Computed values

compound; symmetry; system; theory; result
PtPdAgGa; Cmm2; -; PBEsol; theoretical band gap E_g 0.0 eV
ordered ZnS0.8Te0.2; P3m1; uniaxial [1-100] strain of -2%; r2SCAN; "ΔE vs. the undeformed cell 2.393 meV atom⁻¹; uniaxial stress (+ tensile, − compressive) -1.791 GPa"